Computed values

When Nb₃Pd₂Si₄Ta in Cm, No. 8 is calculated with GGA-PBEsol, the average volume per atom is 15.0 Å3/atom. When K2PbHfSe4 in P2/m is calculated with HSE, the average volume per atom is 28.9 Å3/atom.